Calculated properties

bare tungsten(110), reaction Hf(NMe2)4 → C8H23HfN4* + H* (by C-H scission; Hf(NMe2)4 = tetrakis(dimethylamido)hafnium) at a full inhibitor layer of (dimethylamino)dimethyl(octyl)silane (bound by SiMe2(nOct)(NMe2) → SiC11H26N* + CH3*; 1.3 per nm²), less one molecule per cell,, 1.48 nm² supercell, gas pressure 10 Pa by transition-state theory on rev-vdW-DF2//r²SCAN+rVV10 (remark: not checked against measurements; with estimated vibrations) => log10 of the site-normalised net rate (s⁻¹) at 150 °C, parallel reactions not considered -0.1, log10 of the site-normalised net rate (s⁻¹) at 250 °C, parallel reactions not considered -1.4, log10 of the site-normalised net rate (s⁻¹) at 350 °C, parallel reactions not considered -2.2
bare ruthenium(0001), reaction HfCl4 → HfCl4* (between the inhibitors) at a full inhibitor layer of butyltrihydroxysilane (bound by Si(nBu)(OH)3 → SiC4H11O3* + ½ H2; 5.1 per nm²), less one molecule per cell,, 1.57 nm² supercell, gas pressure 10 Pa by transition-state theory on optB88-vdW//r²SCAN+rVV10 (remark: not checked against measurements; from a constrained structure, not a true saddle; the reference layer relaxed to a lower form; the top may be a constrained point on the way into the layer; with estimated vibrations) => Arrhenius activation energy of the reaction from the adsorbed state at 250 °C 0.91 eV, base-10 logarithm of the unimolecular rate constant from the adsorbed state in s⁻¹ at 250 °C 3.6, decadic logarithm of the reverse reaction rate constant, k in s⁻¹, at 250 °C -7.0, log10 of the reaction probability at 250 °C -8.4
Si(100)-(2×1) with one Si–NH₂ and one Si–H per dimer and all Si–NH₂ sites along the same edge of the row, reaction N-H* + RuCp2 → N-Ru(C5H5)* + CpH (RuCp2 = bis(cyclopentadienyl)ruthenium), lateral cell area: 1.18 nm² by ωB97M-V//r²SCAN+rVV10 (remark: r2SCAN+rVV10 missed its lab check on barriers; a higher saddle may lie on the way) => activation barrier from the adsorbed state 2.81 eV, apparent activation energy relative to the separated reactants 2.06 eV
Si0.5Ge0.5(100), with OH on each dimer's Si and H on its Ge, on alternate sides of the row, reaction O-H* + RuO4 → O-RuO3(OH)*, 1.22 nm² cell, gas at 10 Pa by transition-state theory on rev-vdW-DF2//r²SCAN+rVV10 (remark: this method missed its lab check on sticking probabilities; a lower path may exist; a lower, reacted state exists; an electron probably moves on adsorption; one random arrangement of the alloy; the product can fall back, so it assumes a further step that takes 1 s; with estimated vibrations) => log10 of the site-normalised net rate (s⁻¹) at 150 °C, parallel reactions not considered -7.7, log10 of the site-normalised net rate (s⁻¹) at 250 °C, parallel reactions not considered -8.9, log10 of the site-normalised net rate (s⁻¹) at 350 °C, parallel reactions not considered -9.6, log10 of the site-normalised net rate (s⁻¹) at 450 °C, parallel reactions not considered -10.1
amorphous SiO₂ with 4.1 OH/nm², reaction O-[C3H9Si]* + AlHMe2 → O-AlHMe* + [C3H9Si]Me (AlHMe2 = hydridodimethylaluminium) at a full inhibitor layer of (dimethylamino)trimethylsilane (bound by SiMe3(NMe2) + H* → SiC3H9* + C2H7N; 2.8 per nm²), 1.45 nm² supercell, gas pressure 10 Pa by transition-state theory on HSE06-D3(BJ)//r²SCAN+rVV10 (remark: not checked against measurements; one patch of a glass that a learned potential made; the slab has a lower form; with estimated vibrations) => log10 of the site-normalised net rate (s⁻¹) at 150 °C, parallel reactions not considered -9.6, log10 of the site-normalised net rate (s⁻¹) at 250 °C, parallel reactions not considered -8.2, log10 of the site-normalised net rate (s⁻¹) at 350 °C, parallel reactions not considered -7.2
clean TiN(100), reaction Mo(CO)6 → Mo(CO)5* + CO* at a full inhibitor layer of pivalic acid (bound by tBuCOOH → C5H9O2* + ½ H2; 3.9 per nm²), less one molecule per cell,, 1.78 nm² supercell, gas pressure 10 Pa by transition-state theory on r²SCAN+rVV10 (remark: not checked against measurements; with estimated vibrations) => log10 of the reaction probability at 250 °C -27.4
amorphous HfO2 with 6.7 OH per nm², reaction [C7H5O2]* + HfCl4 → Cl* + [C7H5O2]HfCl3* at a full inhibitor layer of benzoic acid (bound by PhCOOH + OH* → C7H5O2* + H2O; 5.0 per nm²), less one molecule per cell,, 1.19 nm² cell by r²SCAN+rVV10 (remark: an unconfirmed saddle; one patch of a glass that a learned potential made) => Bader net atomic charge of the reacting O at the saddle point -1.26 e, Bader net atomic charge of the reacting Cl at the saddle point -0.68 e
disordered RuO2 layer on Ru(0001), with 3.8 OH per nm² (a model of ruthenium's native oxide), carrying the product of WF6 → WF5* + F* (with further changes of bonds), reaction WF5* + H2 → WHF4* + HF, 1.57 nm² supercell, gas pressure 10 Pa by transition-state theory on rev-vdW-DF2//r²SCAN+rVV10 (remark: not checked against measurements; its electronic state is in doubt; one patch of a glass that a learned potential made; the precursor's own reaction is doubtful) => log10 of the site-normalised net rate (s⁻¹) at 150 °C, parallel reactions not considered -15.4, log10 of the site-normalised net rate (s⁻¹) at 250 °C, parallel reactions not considered -11.9, log10 of the site-normalised net rate (s⁻¹) at 350 °C, parallel reactions not considered -9.6, log10 of the site-normalised net rate (s⁻¹) at 450 °C, parallel reactions not considered -7.9
Ge(100)-(2×1), with one H on each dimer atom, reaction Ge-H* + Ru(EtCp)2 → Ge-Ru(EtCp)* + EtCpH (Ru(EtCp)2 = bis(ethylcyclopentadienyl)ruthenium), 1.28 nm² cell by HSE06-D3(BJ)//r²SCAN+rVV10 (remark: r2SCAN+rVV10 missed its lab check on barriers; a lower path may exist) => activation barrier from the adsorbed state 1.66 eV, apparent activation energy relative to the separated reactants 0.80 eV
bare copper(111), reaction [C6H6N]* + AlCl3 → Cl* + [C6H6N]AlCl2 at a full inhibitor layer of aniline (bound by aniline → C6H6N* + ½ H2; 5.4 per nm²), less one molecule per cell,, lateral cell area: 1.48 nm² by rev-vdW-DF2//r²SCAN+rVV10 (remark: not checked against measurements) => reaction energy from the separated reactants to the separated products -0.38 eV
bare NiSi(010) slab cut from the Pnma cell with b as its shortest edge, reaction MoO2Cl2 → MoOCl2* + O* at a full inhibitor layer of butanethiol (bound by BuSH → C4H9S* + H*; 4.4 per nm²), lateral cell area: 1.13 nm² by optB88-vdW//r²SCAN+rVV10 (remark: not checked against measurements; other bonds change too; the slab has a lower form) => adsorbed-product state energy with respect to the isolated reactants -1.15 eV
bare Mo(110), reaction MoF6 → MoF4* + F* + F* at a full inhibitor layer of bis(dimethylamino)dimethylsilane (bound by SiMe2(NMe2)2 → SiC6H17N2* + ½ H2; 2.0 per nm²), less one molecule per cell,, 1.54 nm² cell, gas at 10 Pa by transition-state theory on optB88-vdW//r²SCAN+rVV10 (remark: not checked against measurements; an upper limit; with estimated vibrations) => log10 of the reaction probability at 400 °C 0.0
amorphous Al₂O₃ with 7.2 OH/nm², reaction O-H* + MoCl5 → O-MoCl4* + HCl at a full inhibitor layer of trimethoxy(phenyl)silane (bound by SiPh(OMe)3 + H* → SiC8H11O2* + CH4O; 1.8 per nm²), 1.11 nm² supercell, gas pressure 10 Pa by transition-state theory on optB88-vdW//r²SCAN+rVV10 (remark: not checked against measurements; one patch of a glass that a learned potential made; the slab has a lower form; with estimated vibrations) => log10 of the site-normalised net rate (s⁻¹) at 250 °C, parallel reactions not considered -2.3, log10 of the site-normalised net rate (s⁻¹) at 400 °C, parallel reactions not considered -2.1, log10 of the site-normalised net rate (s⁻¹) at 550 °C, parallel reactions not considered -1.9
amorphous Si₃N₄ film surface with NH₂ and NH site densities of 4.3 and 4.3 nm⁻², respectively, reaction N-H* + HfCl4 → N-HfCl3* + HCl at a full inhibitor layer of octylphosphonic acid (bound by OctPO3H2 + NH2* → PC8H18O3* + NH3; 4.3 per nm²), less one molecule per cell,, lateral cell area: 1.16 nm² by rev-vdW-DF2//r²SCAN+rVV10 (remark: not checked against measurements; its edge-sharing tetrahedra may be unusually reactive; one patch of a glass that a learned potential made; the reference layer relaxed to a lower form; the slab has a lower form) => apparent activation energy relative to the separated reactants 1.42 eV, activation barrier from the adsorbed state 1.73 eV, shift of the transition-state energy by the inhibitor, inhibited less uninhibited surface, each at its best site 2.49 eV, adsorbed-product state energy with respect to the isolated reactants 1.41 eV, reaction energy from the separated reactants to the separated products 1.28 eV
hydroxylated monoclinic ZrO2(-111), with 4.5 bridging OH per nm², reaction O-H* + Mo(cht)(CO)3 → O-Mo(CO)3(cht·H)* (Mo(cht)(CO)3 = tricarbonyl(cycloheptatriene)molybdenum), 1.33 nm² cell, gas at 10 Pa by transition-state theory on r²SCAN+rVV10 (remark: this method missed its lab check on sticking probabilities; a lower, reacted state exists; includes a rearrangement of the surface) => Arrhenius activation energy of the reaction from the adsorbed state at 250 °C 0.57 eV, log10 of the first-order pre-exponential factor for reaction of the adsorbed species in s⁻¹ at 250 °C 12.3, base-10 logarithm of the unimolecular rate constant from the adsorbed state in s⁻¹ at 250 °C 6.8, log10 of the site-normalized forward reaction rate in s⁻¹ at 250 °C, treating the reaction as irreversible 2.2
(0001)-oriented wurtzite ZnO with a hydroxyl-terminated surface carrying 5.6 bridged OH groups/nm², reaction Hf(NMe2)4 → Hf(NMe2)3* + NMe2* (Hf(NMe2)4 = tetrakis(dimethylamido)hafnium) at a full inhibitor layer of butanethiol (bound by BuSH + OH* → C4H9S* + H2O; 5.5 per nm²), lateral cell area: 1.44 nm² by optB88-vdW//r²SCAN+rVV10 (remark: not checked against measurements; from a constrained structure, not a true saddle; the polar slab has an unscreened field) => apparent activation energy relative to the separated reactants 9.94 eV, activation barrier from the adsorbed state 10.70 eV, shift of the transition-state energy by the inhibitor, inhibited less uninhibited surface, each at its best site 12.83 eV